DFT results

AgNCO in #148, v<sub>C</sub><sup>×</sup>, 24-site supercell, all Δμ = 0 relative to the elemental phases; r²SCAN+D4; defect formation enthalpy ΔH<sub>f</sub>: 0.48 eV
YRu<sub>2</sub>Ga<sub>2</sub>B in #123, B<sub>Ga</sub><sup>×</sup>, 24-site supercell, all Δμ = 0 relative to the elemental phases; DFT (PBEsol); defect formation enthalpy ΔH<sub>f</sub>: 1.10 eV
HfTi<sub>5</sub>AlC<sub>3</sub> in #160, Ti<sub>i</sub><sup>×</sup>, 40-site supercell, all Δμ = 0 relative to the elemental phases; r2SCAN meta-GGA; defect formation enthalpy ΔH<sub>f</sub>: 4.09 eV
Y3IrAl3SnGe in P3, neutral Y vacancy, 27-atom cell, from the pure elements; r²SCAN+D3(BJ) (remark: doubtful: it includes the strain energy of another functional's geometry); defect formation enthalpy ΔH<sub>f</sub>: 3.32 eV
Sn3Ge8Si in Pmm2, neutral Sn vacancy (next to 4 Ge), 24-atom cell, from the pure elements; r2SCAN meta-GGA; defect formation enthalpy ΔH<sub>f</sub>: 2.75 eV
Zr<sub>3</sub>Pt<sub>2</sub>AuAl<sub>3</sub> in #157, Au<sub>Zr</sub><sup>×</sup>, 54-site supercell, all Δμ = 0 relative to the elemental phases; r²SCAN+SOC (remark: doubtful: it includes the strain energy of another functional's geometry); defect formation enthalpy ΔH<sub>f</sub>: 1.83 eV
VNi<sub>14</sub>Ge in #123, Va<sub>Ni</sub><sup>×</sup> (site 3 of 5), 32-site supercell, all Δμ = 0 relative to the elemental phases; SevenNet-0 (machine-learned potential); defect formation enthalpy ΔH<sub>f</sub>: 1.23 eV
MoIr<sub>6</sub>Rh in #187, B<sub>i</sub><sup>×</sup>, 24-site supercell, all Δμ = 0 relative to the elemental phases; optB88-vdW (remark: doubtful: it includes the strain energy of another functional's geometry); defect formation enthalpy ΔH<sub>f</sub>: 2.02 eV
CaMg<sub>6</sub>VO<sub>8</sub> in #123, Va<sub>O</sub><sup>×</sup> (next to 5 Mg and 1 V), 32-site supercell, all Δμ = 0 relative to the elemental phases; r²SCAN+D3(BJ)-ATM; defect formation enthalpy ΔH<sub>f</sub>: 6.89 eV
ZrNb<sub>5</sub>N<sub>6</sub> in #187, v<sub>Zr</sub><sup>×</sup>, 48-site supercell, all Δμ = 0 relative to the elemental phases; r²SCAN+SOC (remark: doubtful: it includes the strain energy of another functional's geometry); defect formation enthalpy ΔH<sub>f</sub>: 1.90 eV
Sn<sub>3</sub>Ge<sub>3</sub>Se<sub>5</sub>Te in #1, Te<sub>Sn</sub><sup>×</sup> (next to 5 Se and 1 Te), 36-site supercell, all Δμ = 0 relative to the elemental phases; r2SCAN meta-GGA (remark: doubtful); defect formation enthalpy ΔH<sub>f</sub>: 1.53 eV
SrPd<sub>2</sub>Au<sub>4</sub> in #139, v<sub>Pd</sub><sup>×</sup>, 28-site supercell, all Δμ = 0 relative to the elemental phases; AM05 (remark: doubtful: it includes the strain energy of another functional's geometry); defect formation enthalpy ΔH<sub>f</sub>: 1.49 eV
Cs3SnPSe7 in P-1, neutral Cs vacancy (9-fold site), 24-atom cell, from the pure elements; HSE06 hybrid DFT (remark: doubtful: it includes the strain energy of another functional's geometry); defect formation enthalpy ΔH<sub>f</sub>: 3.70 eV
RbNa<sub>2</sub>Au<sub>3</sub>Bi<sub>2</sub> in #166, v<sub>Na</sub><sup>×</sup>, 32-site supercell, all Δμ = 0 relative to the elemental phases; DFT (PBEsol) (remark: doubtful); defect formation enthalpy ΔH<sub>f</sub>: 1.15 eV
Cd<sub>5</sub>ZnS<sub>3</sub>Se<sub>3</sub> in #156, S<sub>Se</sub><sup>×</sup> (site 3 of 3), 36-site supercell, all Δμ = 0 relative to the elemental phases; SevenNet-0 (machine-learned potential); defect formation enthalpy ΔH<sub>f</sub>: -0.07 eV
LaZrCo<sub>10</sub> in #47, v<sub>Co</sub><sup>×</sup> (site 3 of 5), 24-site supercell, all Δμ = 0 relative to the elemental phases; DFT (PBEsol); defect formation enthalpy ΔH<sub>f</sub>: 1.16 eV